{"compound": "the reaction Al(N(CH3)2)(Cp)* → Al(N(CH3)2)* + (Cp)* on Al-terminated NiAl(100)", "method": "rev-vdW-DF2", "remark": "the saddle is mainly another motion than the bond's breaking", "breaking Al-C bond distance at the TS [Å]": 2.86, "imaginary frequency of the transition state (magnitude, rigid slab) [cm-1]": 160, "ΔZPE‡ (forward) [eV]": -0.02}